DFT results

With HSE06-D3(BJ)//r2SCAN+rVV10, we obtain for the reaction O-H* + O-SnBr3* → (O)2SnBr2* + HBr (later ligand exchange; following O-H* + SnBr4 → O-SnBr3* + HBr; the grafted Sn is bonded to one O of the surface) on a-SiO2 surface, OH coverage 4.1 nm⁻² (A = 1.45 nm² per surface cell) (remark: r2SCAN+rVV10 missed its lab check on barriers; one patch of a glass that a learned potential made) an activation barrier of 1.41 eV, a reverse barrier (from the adsorbed products) of 0.43 eV and an overall barrier (largest rise from any state to a later one, desorption included) of 1.41 eV.
With r2SCAN+rVV10, we obtain for the etch step (*Ge)GeBr3 → *GeBr + GeBr2(g) (GeBr2 leaving) on Ge(111) with a single hydrogen atom chemisorbed on each first-layer germanium atom (simulation cell of 1.25 nm²) (remark: this method missed its lab check on barriers) an activation barrier of 1.04 eV and an overall barrier (largest rise from any state to a later one, desorption included) of 1.06 eV.